DFT results

- FeB-type YNi, (001) surface plane, 5.4 Å thick film: r²SCAN (remark: doubtful: it includes the strain energy of another functional's geometry) surface energy 1.30 J/m2
- NiCuAl2 (No. 123), (110) surface plane, 8.2 Å thick film: GGA-PBE (remark: doubtful: it includes the strain energy of another functional's geometry) surface energy 1.23 J/m2
- HfTiO4 (No. 18), (010) surface plane, 5.1 Å thick film: RPBE (remark: doubtful: it includes the strain energy of another functional's geometry) surface energy 0.91 J/m2
- Pb2SSe (R-3m), (11-20) surface, 6.5 Å film: GGA-PBE surface energy 0.52 J/m2
- PdSbTe (P213), (001) surface, 13.3 Å film: optB86b-vdW (remark: doubtful: it includes the strain energy of another functional's geometry) surface energy 0.67 J/m2
- W2MoSi6 (No. 69), (100) surface plane, 9.1 Å thick film: r²SCAN (remark: doubtful: it includes the strain energy of another functional's geometry) surface energy 2.38 J/m2
- LaNiBN (No. 129), (001) surface plane, 22.1 Å thick film: LDA (remark: doubtful: it includes the strain energy of another functional's geometry) surface energy 1.13 J/m2
- NaTaO3 (No. 63), (100) surface plane, 10.8 Å thick film: CHGNet 0.3.0 (machine-learned potential) surface energy 0.31 J/m2
- CuPt-ordered GaAlAs2, (11-20) surface plane, 6.1 Å thick film: r²SCAN surface energy 0.84 J/m2
- InCu3O2 (No. 166), (0001) surface plane, 6.5 Å thick film: PBE+U (remark: doubtful: it includes the strain energy of another functional's geometry) surface energy 0.16 J/m2
- chalcopyrite CuGaSe2 (I-42d), (110) surface, 7.8 Å film: LDA surface energy 0.55 J/m2
- HfZrSi2 (No. 26), (010) surface plane, 10.5 Å thick film: GGA-PBEsol surface energy 2.53 J/m2